First-principles data

A neutral Pd vacancy in PdYb (space group Pm-3m, #221) (32-atom supercell) was studied in DFT-r2SCAN, where its mean radial shift ⟨Δr⟩ of the defect's first neighbours (negative if inward) equals 0.009 Å and its largest atomic shift in the host crystal equals 0.011 Å.
Within DFT-r2SCAN, a neutral Co antisite on the Y site in CoNiO6Y2 (space group R-3, #148) (40-atom supercell) is found to have a mean radial shift ⟨Δr⟩ of the defect's first neighbours (negative if inward) of -0.307 Å and a largest atomic shift in the host crystal of 0.315 Å.
A neutral La-on-Ti antisite (site 2 of 3) in LiLa4Ti3O12 (space group P-1) (40-atom cell) was studied in DFT-r2SCAN, where its mean radial shift ⟨Δr⟩ of the defect's first neighbours (negative if inward) equals 0.297 Å and its largest atomic shift in the host crystal equals 0.352 Å.
Within DFT-r2SCAN, a neutral Sb vacancy (site 3 of 5) in Al3Ga3PSb5 (space group Pmm2, #25) (24-atom supercell) is found to have a mean radial shift ⟨Δr⟩ of the defect's first neighbours (negative if inward) of -0.261 Å and a largest atomic shift in the host crystal of 1.157 Å.
A neutral Co vacancy (next to 12 Co) in Co7Ga (space group Fm-3m, #225) (32-atom supercell) was studied in DFT-PBEsol, where its mean radial shift ⟨Δr⟩ of the defect's first neighbours (negative if inward) equals -0.037 Å and its largest atomic shift in the host crystal equals 0.037 Å.
Within DFT-r2SCAN, a neutral Al vacancy (14-fold site) in Al8Fe4Sc (space group I4/mmm, #139) (26-atom supercell) is found to have a mean radial shift ⟨Δr⟩ of the defect's first neighbours (negative if inward) of -0.013 Å and a largest atomic shift in the host crystal of 0.169 Å.
Within DFT-r2SCAN, a neutral C vacancy (site 3 of 3) in C5Zr6 (space group C2/m, #12) (33-atom supercell) is found to have a mean radial shift ⟨Δr⟩ of the defect's first neighbours (negative if inward) of 0.081 Å and a largest atomic shift in the host crystal of 0.100 Å.
Within DFT-r2SCAN, a neutral Fe vacancy (site 2 of 3) in Fe5NiPt6 (space group Cmmm, #65) (36-atom supercell) is found to have a mean radial shift ⟨Δr⟩ of the defect's first neighbours (negative if inward) of -0.030 Å and a largest atomic shift in the host crystal of 0.104 Å.
Within DFT-r2SCAN, a neutral Rb vacancy in Br4I2PdRb2 (space group I4/mmm, #139) (36-atom supercell) is found to have a mean radial shift ⟨Δr⟩ of the defect's first neighbours (negative if inward) of 0.190 Å and a largest atomic shift in the host crystal of 0.309 Å.
A neutral O vacancy (next to 2 Ti) in AlO9Sr3Ti2 (space group P-3m1, #164) (45-atom supercell) was studied in DFT-r2SCAN, where its mean radial shift ⟨Δr⟩ of the defect's first neighbours (negative if inward) equals 0.176 Å and its largest atomic shift in the host crystal equals 0.178 Å.
Within DFT-r2SCAN, a neutral Sn vacancy in CaPt4Sn2Y (space group P-6m2, #187) (32-atom supercell) is found to have a mean radial shift ⟨Δr⟩ of the defect's first neighbours (negative if inward) of -0.006 Å and a largest atomic shift in the host crystal of 0.206 Å.
Within DFT-r2SCAN, a neutral Mg vacancy (next to 4 Ag, 8 Mg and 2 Zn) in Ag2Mg5Zn (space group Pbam, #55) (32-atom supercell) is found to have a mean radial shift ⟨Δr⟩ of the defect's first neighbours (negative if inward) of -0.184 Å and a largest atomic shift in the host crystal of 1.391 Å.
A neutral As antisite on the In site (next to 1 As and 3 P) in AsGaIn2P2 (space group Cm, #8) (36-atom supercell) was studied in DFT-r2SCAN, where its mean radial shift ⟨Δr⟩ of the defect's first neighbours (negative if inward) equals -0.003 Å and its largest atomic shift in the host crystal equals 0.045 Å.
A neutral In antisite on the Ga site (next to 4 Sb) in Ga3InP2Sb2 (space group P-4m2, #115) (32-atom supercell) was studied in DFT-r2SCAN, where its mean radial shift ⟨Δr⟩ of the defect's first neighbours (negative if inward) equals 0.121 Å and its largest atomic shift in the host crystal equals 0.124 Å.
A neutral Bi antisite on the Sb site in As2BiSb (space group Pm, #6) (32-atom supercell) was studied in DFT-r2SCAN, where its mean radial shift ⟨Δr⟩ of the defect's first neighbours (negative if inward) equals 0.076 Å and its largest atomic shift in the host crystal equals 0.077 Å.
Within DFT-PBEsol, a neutral Br vacancy (4-fold site) in Br2KLi (space group Cmcm, #63) (32-atom supercell) is found to have a mean radial shift ⟨Δr⟩ of the defect's first neighbours (negative if inward) of -0.111 Å and a largest atomic shift in the host crystal of 0.127 Å.